DFT results

[PBEsol ΔSCF on HSE06 geometries] non-crystalline ZrO2 layer over a non-crystalline Al2O3 underlayer, O atom (bonded to 3 Zr at 2.05 to 2.11 Å; 3.4 Å from the defect's centre; 4.9 Å into the amorphous ZrO2 from the interface) at interstitial H (charge +1; 4.1 Å into the amorphous ZrO2 from the interface) in a stack (remark: atoms' shifts narrowly missed their lab check; one small model of the interface): O 1s binding energy shift with respect to the same atom without the defect = 0.15 eV, initial-state O 1s binding energy shift relative to the same atom in the defect-free structure = 0.13 eV, final-state (screening) contribution to the O 1s binding energy shift relative to the same atom in the defect-free structure = 0.02 eV
[r²SCAN ΔSCF on HSE06 geometries] SiO2 on (11-20)-oriented SiC (4H polytype), O atom (bonded to 2 Si at 1.62 to 1.63 Å with an angle of 139°; 3.2 Å from the defect's centre; 3.5 Å into the amorphous SiO2 from the other interface) at interstitial C (charge -1; spin moment 1 μB; 4.5 Å into the amorphous SiO2 from the interface) in a stack (remark: atoms' shifts narrowly missed their lab check; one small model of the interface; the mean of any spin-split line): O 1s chemical shift from the average binding energy in the bulk-like region of the amorphous SiO2 in the absence of the defect = -0.24 eV
[r²SCAN ΔSCF] monoclinic HfO2(001) slab confined between the (001) faces of two Ti3AlC electrodes, O atom (bonded to 2 Hf at 2.01 to 2.02 Å and 1 Ti at 2.13 Å; 2.9 Å from the defect's centre; 2.1 Å into the monoclinic HfO2(001) from the electrode's outer plane) at interstitial C (0.5 Å outside the electrode's outer plane) in a stack (remark: atoms' shifts narrowly missed their lab check; one small model of the interface; the stack's own moments are left out): O 1s binding energy shift with respect to the same atom without the defect = -0.16 eV
[r²SCAN ΔSCF] amorphous In-Zn mixed oxide with a molar In-to-Zn ratio of 2:1, O atom (of a hydroxyl; neighbours In at 2.19 Å (which has 6 O), In at 2.23 Å (5 O), In at 2.23 Å (5 O); H at 0.986 Å; 0.99 Å from the defect) at interstitial H (charge +1; as a hydroxyl; nearest metals Zn at 2.3 Å, In at 2.6 Å, In at 2.7 Å, In at 2.7 Å and In at 2.8 Å) (remark: a learned potential made the glass; the structure isn't a minimum in HSE06; without the cell's charged background, about 0.2 eV higher per unit of positive charge): ΔBE(O 1s) relative to the O mean in the defect-free film = 1.42 eV
[r²SCAN ΔSCF on HSE06 geometries] Si4O5N2 on Si(001), added O atom (bonded to 2 Si at 1.63 Å with an angle of 148°; 0.6 Å into the Si from the interface) at a regular Si-Si bond with added O (charge 0; 0.9 Å into the Si from the interface) in a stack (remark: atoms' shifts narrowly missed their lab check; one small model of the interface; includes this model's interface dipole): O 1s chemical shift from the average binding energy in the bulk-like region of the amorphous Si4O5N2 in the absence of the defect = -1.11 eV
[HSE06 ΔSCF] Al2O3 on indium-terminated (001) InP, O atom (bonded to 2 Al at 1.76 Å and 1 In at 2.15 Å; 4.3 Å from the defect's centre; 1.3 Å into the amorphous Al2O3 from the interface) at an In dangling bond (backed by two P and one O) (charge 0; spin moment 1 μB; 0.4 Å into the InP from the interface) in a stack (remark: atoms' shifts narrowly missed their lab check; one small model of the interface; the mean of any spin-split line): O 1s binding energy shift with respect to the same atom without the defect = 0.04 eV
[r²SCAN ΔSCF on HSE06 geometries] SiO2/strained-Si0.75Ge0.25(110) (in-plane lattice constant of Si), O atom (bonded to 1 B at 1.36 Å and 1 Si at 1.63 Å with an angle of 141°; bonded to the added B; 1.7 Å into the amorphous SiO2 from the interface) at a Si dangling bond (backed by two O and one Si) with B in place of the Si (charge 0; 1.1 Å into the amorphous SiO2 from the interface) in a stack (remark: atoms' shifts narrowly missed their lab check; one small model of the interface): O 1s chemical shift from the average binding energy in the bulk-like region of the amorphous SiO2 in the absence of the defect = -0.38 eV
[LAK ΔSCF on r²SCAN geometries] amorphous Ga-Zn mixed oxide with a molar Ga-to-Zn ratio of 1:5, O atom (neighbours Zn at 2.00 Å (which has 4 O), Zn at 2.01 Å (4 O), Zn at 2.05 Å (4 O), Zn at 2.06 Å (4 O); 2.86 Å from the defect) at an O vacancy (charge +2; the missing O was bonded to 1 Ga and 3 Zn; nearest metals Zn at 2.2 Å, Zn at 2.4 Å, Zn at 2.8 Å, Ga at 2.9 Å and Ga at 3.1 Å) (remark: not checked against measurements; a learned potential made the glass; includes a lasting rearrangement of the glass; without the cell's charged background, about 0.2 eV higher per unit of positive charge): ΔBE(O 1s) relative to the O mean in the defect-free film = -0.03 eV